First-principles data

Task: estimate the DFT-PBEsol result for AlPt2MgCd in I-4m2, tetragonal.
Answer: density of states within about 0.2 eV of the Fermi level 0.228 states/eV per atom

Experimentally, SnIn (phase not stated) at ambient pressure has a band gap of 0 eV (a metal, no gap).
Task: estimate the DFT-HSE06 result for SnIn in P4/mmm, tetragonal (at 3 GPa).
Answer: calculated band gap 0.0 eV

Task: estimate the mBJ result for SrCd3C4N8 in R-3m.
Answer: electron effective mass 0.71 m_e

Task: estimate the vdW-DF-cx result for NiLaCa2 in P4mm, tetragonal.
Answer: formation energy 0.0 eV/atom

Task: estimate the DFT-r2SCAN result for Rb2CdF2I2 in I4/mmm.
Answer: lowest optical phonon at the zone centre (negative if imaginary) 38.88 cm⁻¹, mean electronic relative permittivity 3.103, long-wavelength refractive index (mean over directions) 1.761 and birefringence (extraordinary less ordinary index) 0.140

Q: What does PET-OMat-S (machine-learned potential) give for ordered Ga0.5Al0.5BN2 in Pm, monoclinic (+1.5% biaxial strain in the (010) plane)?
A: The energy relative to the unstrained cell is 7.249 meV/atom and the mean in-plane stress, positive in tension is 9.003 GPa.

Q: What does GFN1-xTB (tight binding) give for MoSe2 (molybdenum(IV) selenide) in R-3m, rhombohedral (remark: doubtful: it relaxed to a cell whose proportions differ from the given one's by over 8%)?
A: The lowest optical phonon at the zone centre (negative if imaginary) is 99.69 cm⁻¹.

Task: estimate the r²SCANh result for ilmenite-type ZnSiO3 in R-3 (-2.25% uniaxial strain along [1-100]).
Answer: calculated smallest direct gap 5.892 eV

Q: What does DFT-HSE06 give for Ir5Re in Cmmm, orthorhombic (+3% biaxial strain in the (001) plane)?
A: The density of states within about 0.2 eV of the Fermi level is 0.598 states/eV per atom, the energy relative to the unstrained cell is 52.98 meV/atom and the mean in-plane stress, positive in tension is 18.80 GPa.

Q: What does DFT-r2SCAN give for Mn8SeTe7 in P3m1 (remark: not the ground state; without LO-TO splitting)?
A: The highest zone-center phonon is 229 cm-1.

Q: What does DFT-HSE06 give for Fe2RuOsP8 in C2/m, monoclinic?
A: The calculated band gap is 1.2 eV.

Q: What does DFT-r2SCAN give for KTlBa2Br6 in R3 (remark: without LO-TO splitting)?
A: The highest zone-center phonon is 130 cm-1.

Task: estimate the MS1 result for MgCdZn2S4 in R3m.
Answer: electron effective mass 0.21 m_e

Q: What does revM06 give for CuF3 (copper trifluoride) in C2/m, monoclinic (-2.4% biaxial strain in the (001) plane)?
A: The largest spin moment on one atom is 1.254 μB.

Q: What does DFT-PBEsol give for In4PBi2Sb in P-4m2?
A: The lowest optical phonon at the zone centre (negative if imaginary) is 24.63 cm⁻¹.

Q: What does PET-MAD-S 1.6 (machine-learned potential) give for Ca2Rh3Zn in R-3m?
A: The lowest optical phonon at the zone centre (negative if imaginary) is 110.2 cm⁻¹.